compound & space group & system & theory & remark & result & experiment \\
\hline
Sr2IrCd & Cm, #8 & - & GGA-PBEsol & - & lattice parameter a 7.942 angstrom; lattice parameter b 4.584 angstrom; unit-cell edge length c 7.975 angstrom; density ρ 5.823 g/cc; average nearest-neighbor distance 2.948 angstrom; β (conventional cell) 109.5 degrees & - \\
γ-InSe & R3m & -1% biaxial strain in the (0001) plane & r2SCAN+D3(BJ) & - & lattice parameter a 3.983 angstrom; unit-cell edge length c 25.50 angstrom; density ρ 5.512 g/cc; average nearest-neighbor distance 2.635 angstrom; minimum first-shell distance around In 2.635 angstrom; longest In–neighbour distance in the first coordination sphere 2.785 angstrom & unstrained InSe (rhombohedral, R3m): a = 4.015 Å, density 5.59 g/cm³ \\
CdZn2Se3 & P3m1, #156 & at 1.5 GPa & HSE06 hybrid DFT & - & lattice parameter a 4.090 angstrom; unit-cell edge length c 10.11 angstrom; density ρ 5.443 g/cc; average nearest-neighbor distance 2.476 angstrom & - \\
MgAl2Se4 & P-42m, #111 & - & r2SCAN meta-GGA & - & lattice parameter a 5.464 angstrom; unit-cell edge length c 5.932 angstrom; density ρ 3.696 g/cc; average nearest-neighbor distance 2.433 angstrom; mean interatomic distance between selenium and its 3 nearest neighbouring atoms 2.462 angstrom & - \\
ordered ZrSiTe0.5Se0.5 & P4mm, #99 & - & r2SCAN meta-GGA & - & lattice parameter a 3.627 angstrom; unit-cell edge length c 9.637 angstrom; density ρ 5.832 g/cc; average nearest-neighbor distance 2.734 angstrom; mean interatomic distance between silicon and its 8 nearest neighbouring atoms 2.687 angstrom & - \\
CsICl6 & R-3m & - & r2SCAN meta-GGA & - & lattice parameter a 10.06 angstrom; unit-cell edge length c 9.009 angstrom; density ρ 2.980 g/cc; average nearest-neighbor distance 2.640 angstrom & - \\
Au4Al & Cmmm & - & r2SCAN meta-GGA & - & lattice parameter a 4.291 angstrom; lattice parameter b 9.855 angstrom; unit-cell edge length c 4.279 angstrom; density ρ 14.96 g/cc; average nearest-neighbor distance 2.585 angstrom & Au4Al (cubic, P4132): density 16.2 g/cm³ \\
TiMo3S6Te2 & P3m1, #156 & +3% biaxial strain in the (0001) plane & r2SCAN+D3(BJ) & - & lattice parameter a 3.394 angstrom; unit-cell edge length c 25.13 angstrom; density ρ 5.189 g/cc; average nearest-neighbor distance 2.493 angstrom; minimum first-shell distance around S 2.436 angstrom; longest S–neighbour distance in the first coordination sphere 2.461 angstrom & - \\
Pb4GeSn3 & Cmm2 & - & r2SCAN meta-GGA & - & lattice parameter a 9.319 angstrom; lattice parameter b 9.419 angstrom; unit-cell edge length c 6.721 angstrom; density ρ 7.080 g/cc; average nearest-neighbor distance 2.806 angstrom; minimum first-shell distance around Pb 2.789 angstrom & - \\
L12 YAl3 & Pm-3m, #221 & - & r2SCAN meta-GGA & - & lattice parameter a 4.240 angstrom; density ρ 3.700 g/cc; average nearest-neighbor distance 2.998 angstrom & YAl3 (phase not stated): density 3.613 g/cm³ (X-ray density) \\
LiH & Fm-3m & - & GGA-PBEsol & - & lattice parameter a 3.981 angstrom; density ρ 0.837 g/cc; average nearest-neighbor distance 1.990 angstrom; mean interatomic distance between lithium and its 6 nearest neighbouring atoms 1.990 angstrom & a = 4.093 Å (rock-salt), density 0.8 g/cm³ (rock-salt) \\
MgPtIn & I4mm, #107 & - & r2SCAN meta-GGA & - & lattice parameter a 3.477 angstrom; unit-cell edge length c 8.875 angstrom; density ρ 10.35 g/cc; average nearest-neighbor distance 2.795 angstrom & - \\
Zr2Ti3VO2 & Imm2, #44 & - & r2SCAN meta-GGA & - & lattice parameter a 4.633 angstrom; lattice parameter b 5.965 angstrom; unit-cell edge length c 8.323 angstrom; density ρ 5.905 g/cc; average nearest-neighbor distance 2.132 angstrom; minimum first-shell distance around Zr 2.316 angstrom & - \\
CeSnO4 & P4/mmm, #123 & - & HSE06 hybrid DFT & - & lattice parameter a 3.704 angstrom; unit-cell edge length c 5.259 angstrom; density ρ 7.430 g/cc; average nearest-neighbor distance 2.244 angstrom; minimum first-shell distance around Ce 2.314 angstrom; longest Ce–neighbour distance in the first coordination sphere 2.314 angstrom & - \\
TaNbSi3C5 & P3m1, #156 & - & r2SCAN meta-GGA & - & lattice parameter a 3.186 angstrom; unit-cell edge length c 13.57 angstrom; density ρ 5.824 g/cc; average nearest-neighbor distance 1.940 angstrom; minimum first-shell distance around Ta 2.025 angstrom; longest Ta–neighbour distance in the first coordination sphere 2.148 angstrom & - \\
MgPb2Se3 & P-3m1, #164 & -1.2% biaxial strain in the (0001) plane & GGA-PBEsol & - & lattice parameter a 4.107 angstrom; unit-cell edge length c 10.43 angstrom; density ρ 7.359 g/cc; average nearest-neighbor distance 2.895 angstrom; minimum first-shell distance around Mg 2.780 angstrom; longest Mg–neighbour distance in the first coordination sphere 2.780 angstrom & - \\
ordered Sn0.25Si0.75 & P3m1, #156 & - & r2SCAN meta-GGA & - & lattice parameter a 4.027 angstrom; unit-cell edge length c 6.693 angstrom; density ρ 3.586 g/cc; average nearest-neighbor distance 2.423 angstrom & - \\
Al2CO & P-4m2 & -2% biaxial strain in the (001) plane & r2SCAN meta-GGA & - & lattice parameter a 3.207 angstrom; unit-cell edge length c 4.247 angstrom; density ρ 3.116 g/cc; average nearest-neighbor distance 1.910 angstrom; minimum first-shell distance around O 1.952 angstrom; longest O–neighbour distance in the first coordination sphere 1.952 angstrom & unstrained Al2CO (wurtzite, P63mc): density 3.09 g/cm³ (X-ray density) \\
CsNaPH & P3m1, #156 & - & r2SCAN meta-GGA & - & lattice parameter a 5.105 angstrom; unit-cell edge length c 4.883 angstrom; density ρ 2.830 g/cc; average nearest-neighbor distance 2.237 angstrom; minimum first-shell distance around H 1.440 angstrom; longest H–neighbour distance in the first coordination sphere 1.440 angstrom & - \\
WPd2Ag & P4/mmm, #123 & -0.75% biaxial strain in the (001) plane & r2SCAN meta-GGA & - & lattice parameter a 2.776 angstrom; unit-cell edge length c 8.016 angstrom; density ρ 13.56 g/cc; average nearest-neighbor distance 2.740 angstrom; minimum first-shell distance around Ag 2.776 angstrom; longest Ag–neighbour distance in the first coordination sphere 2.884 angstrom & - \\
K3Sc3Se2STe3 & Cm, #8 & +1.6% uniaxial strain along [100] & r2SCAN meta-GGA & - & lattice parameter a 7.234 angstrom; lattice parameter b 12.28 angstrom; unit-cell edge length c 8.148 angstrom; density ρ 3.955 g/cc; average nearest-neighbor distance 2.893 angstrom; minimum first-shell distance around Sc 2.652 angstrom & - \\
Y2TeSeF2 & C2/m, #12 & +1% biaxial strain in the (010) plane & r2SCAN meta-GGA & - & lattice parameter a 19.14 angstrom; lattice parameter b 4.071 angstrom; unit-cell edge length c 7.178 angstrom; density ρ 5.061 g/cc; average nearest-neighbor distance 2.638 angstrom; minimum first-shell distance around Y 2.353 angstrom & - \\
Sr2CoZnO2Se2 & P3m1, #156 & -0.5% uniaxial strain along [11-20] & HSE06 hybrid DFT & not the ground state & lattice parameter a 4.028 angstrom; unit-cell edge length c 11.80 angstrom; density ρ 4.919 g/cc; average nearest-neighbor distance 2.169 angstrom; minimum first-shell distance around Se 2.488 angstrom; longest Se–neighbour distance in the first coordination sphere 2.517 angstrom & - \\
PdPt3Te4 & C2/m, #12 & - & GGA-PBEsol & - & lattice parameter a 13.29 angstrom; lattice parameter b 4.208 angstrom; unit-cell edge length c 7.280 angstrom; density ρ 11.71 g/cc; average nearest-neighbor distance 2.781 angstrom; β (conventional cell) 123.2 degrees & - \\
FrRb3Te2 & P-4m2, #115 & - & r2SCAN meta-GGA & - & lattice parameter a 6.161 angstrom; unit-cell edge length c 8.711 angstrom; density ρ 3.689 g/cc; average nearest-neighbor distance 3.755 angstrom; mean interatomic distance between tellurium and its 8 nearest neighbouring atoms 3.773 angstrom & - \\
MgScCu4 & F-43m, #216 & +1% uniaxial strain along [111] & r2SCAN meta-GGA & - & lattice parameter a 7.015 angstrom; density ρ 6.225 g/cc; average nearest-neighbor distance 2.610 angstrom; minimum first-shell distance around Cu 2.461 angstrom; longest Cu–neighbour distance in the first coordination sphere 2.501 angstrom; mean lateral strain ε_lat -0.224 % & - \\
SrZn2N2 & P-3m1, #164 & - & r2SCAN meta-GGA & - & lattice parameter a 3.534 angstrom; unit-cell edge length c 6.235 angstrom; density ρ 6.066 g/cc; average nearest-neighbor distance 2.233 angstrom & - \\
Ba2CaSeO6 & Fm-3m, #225 & - & r2SCAN meta-GGA & - & lattice parameter a 8.213 angstrom; density ρ 5.872 g/cc; average nearest-neighbor distance 2.084 angstrom & - \\
Nb2Pt3Zn & P4/mmm, #123 & - & r2SCAN meta-GGA & - & lattice parameter a 2.830 angstrom; unit-cell edge length c 11.61 angstrom; density ρ 14.94 g/cc; average nearest-neighbor distance 2.751 angstrom; mean interatomic distance between niobium and its 12 nearest neighbouring atoms 2.834 angstrom & - \\
ordered In0.5Ga0.5P0.25Sb0.75 & P3m1, #156 & -1.6% uniaxial strain along [0001] & r2SCAN meta-GGA & - & lattice parameter a 4.376 angstrom; unit-cell edge length c 14.23 angstrom; density ρ 5.384 g/cc; average nearest-neighbor distance 2.639 angstrom; minimum first-shell distance around In 2.544 angstrom; longest In–neighbour distance in the first coordination sphere 2.779 angstrom & - \\
HgGa4P4Se & R3m & +1.5% biaxial strain in the (0001) plane & HSE06 hybrid DFT & - & lattice parameter a 3.974 angstrom; unit-cell edge length c 48.95 angstrom; density ρ 5.077 g/cc; average nearest-neighbor distance 2.394 angstrom; minimum first-shell distance around Hg 2.447 angstrom; longest Hg–neighbour distance in the first coordination sphere 2.670 angstrom & - \\
Cu5Sn & C2/m, #12 & - & GGA-PBEsol & - & lattice parameter a 8.281 angstrom; lattice parameter b 3.729 angstrom; unit-cell edge length c 5.307 angstrom; density ρ 9.315 g/cc; average nearest-neighbor distance 2.533 angstrom; β (conventional cell) 108.3 degrees & - \\